formula  symmetry  case  theory  result
NiAl4  I4/mmm  (110) surface, 3.9 Å film  SOGGA  density of states N(E) averaged over approximately E_F ± 0.2 eV 0.566 states/eV per atom
Hf5SSe9  Cm  2D form, 2 layers thick  PET-OMat-S+D3(BJ) (machine-learned potential)  cleaving energy 0.4 J/m^2